HSE06 run on BaSr3Ca4Bi4S2 in Amm2 finished: computed band gap = 1.24 eV
r2SCAN run on FeCoPd2 intermetallic in Pmmm finished: density of states N(E) averaged over approximately EF ± 0.2 eV = 0.666 states/eV per atom, ⟨vF⟩ = 4.158 10⁵ m/s, near-EF spin polarization = -62.10 %, max. atomic spin moment ms = 3.223 μB
PBEsol run on AuMo4GeC2 in P-6m2, -2.4% [11-20] uniaxial strain finished: density of states N(E) averaged over approximately EF ± 0.2 eV = 0.605 states/eV per atom, energy difference ΔE with respect to the unstrained lattice = 6.348 meV/atom, uniaxial stress (+ tensile, − compressive) = -6.120 GPa
r2SCAN run on W2CoAg intermetallic in Pmm2, at a pressure of 4 GPa finished: density of states N(E) averaged over approximately EF ± 0.2 eV = 0.759 states/eV per atom, ⟨vF⟩ = 3.434 10⁵ m/s
r²SCAN+D3(BJ) run on ordered In0.625Ga0.375Se0.875S0.125 in P3m1, at a pressure of 1.5 GPa finished: atomic volume = 26.0 Å³/atom
r²SCAN+D3(BJ) run on ordered GaTeCl0.5Br0.5 in Cm finished: effective mass of electrons = 0.34 m_0
HSE06+BSE run on orthorhombic barium metasilicate, at a pressure of 6 GPa finished: 589 nm refractive index with excitonic contributions included = 1.813 [measured: BaSiO3 (P212121) at ambient pressure: refractive index 1.67]
r2SCAN run on Mg3GeZn3O7 in R3m finished: reciprocal of the direction-averaged inverse hole effective mass = 2.678 m_0
LDA run on Mo2VSi2C5 in P3m1 finished: atomic volume = 11.2 Å³/atom
EV93 run on Ca2GeF8 in C2/m finished: computed smallest valence-to-conduction band gap at the same k-point = 6.047 eV
rev-vdW-DF2 run on manganese zirconium oxide MnZr3O8 in R-3m, cell parameters taken from MnRh3O8 finished: max. atomic spin moment ms = 2.637 μB, median optical excitation energy = 6.612 eV
PET-OMat-S (machine-learned potential) run on Fe6CoGe in P4/mmm finished: atomic volume = 11.7 Å³/atom
MS0 run on Ta2OsIr2NiZn2 in P-4m2 finished: formation energy from the elements = -0.35 eV/atom
LDA run on ordered Hf0.75Zr0.25O2 in I-42m, biaxial ε∥ = +1%, (001) plane finished: effective mass of electrons = 0.78 m_0
LDA run on strontium tantalum oxide Sr2TaO4 in I4/mmm, +1.5% [100] uniaxial strain finished: density of states N(E) averaged over approximately EF ± 0.2 eV = 0.355 states/eV per atom
PET-MAD-S 1.6 (machine-learned potential) run on cadmium tin arsenide (CdSnAs2) in Ama2, biaxial ε∥ = +0.75%, (001) plane finished: atomic volume = 28.6 Å³/atom
PBEsol run on CsBH2F2 in P1 finished: atomic volume = 17.1 Å³/atom
PBEsol+DMFT run on manganese cobalt boride Mn2Co21B6 in Fm-3m finished: max. long-lived d moment (PM state) = 3.403 μB, max. d-shell μ_inst = 3.616 μB
PBEsol run on AlIn5As6 in P31m, on the lattice of AlIn5Sb6 finished: computed band gap = 0.00 eV
HSE06 run on molybdenum aluminum oxide MoAlO2 in R-3m, at a pressure of 16 GPa finished: density of states N(E) averaged over approximately EF ± 0.2 eV = 0.168 states/eV per atom, ⟨vF⟩ = 9.259 10⁵ m/s
OFR2 run on copper selenide Cu3Se2 in R32, biaxial ε∥ = +3.6%, (0001) plane finished: density of states N(E) averaged over approximately EF ± 0.2 eV = 0.693 states/eV per atom
WC run on vanadium disilicide (VSi2) in I4/mmm finished: density of states N(E) averaged over approximately EF ± 0.2 eV = 0.401 states/eV per atom, ⟨vF⟩ = 5.061 10⁵ m/s
HSE06+D3(BJ) run on ordered Mg0.5Cd0.5Sn2O3 in Pm, biaxial ε∥ = -1%, (001) plane finished: computed smallest valence-to-conduction band gap at the same k-point = 1.785 eV
PBEsol run on UPdSb in P63/mmc (remark: doubtful: this method may have relaxed the cell to another structure than the given one) finished: a-axis length = 4.938 Å, unit cell dimension c = 5.651 Å, ρ_calc = 12.97 g/cm³, avg. NN distance rNN = 2.825 Å
HSE06 run on Ru6PtNi2 intermetallic in P-3m1, at a pressure of 3 GPa finished: computed band gap = 0.00 eV
r²SCAN+rVV10 run on MnMg2IBr5 in Cm, NSP calculation finished: ΔE vs. FM start = 3387 meV per Mn atom
HSE06 run on manganese silicon nitride (MnSiN2) in P6_3/mmc (remark: not the ground state) finished: formation energy from the elements = -0.03 eV/atom
PBEsol run on Tl2GeBr3Cl2I in Cm finished: reciprocal of the direction-averaged inverse hole effective mass = 0.942 m_0
r²SCAN+SOC run on ZrTiN2 in C2 finished: density of states N(E) averaged over approximately EF ± 0.4 eV = 0.404 states/eV per atom
rev-vdW-DF2 run on CaInI3 in R3m finished: computed band gap = 3.15 eV
r2SCAN run on ordered Mg0.5Hg0.5S0.75Se0.25 in Cmm2 finished: atomic volume = 25.2 Å³/atom
EAM (force field) run on Ta4AlW5 in P4/mmm, +1.2% biaxial strain in the (100) plane finished: energy difference ΔE with respect to the unstrained lattice = 4.605 meV/atom, mean in-plane stress (negative in compression) = 3.583 GPa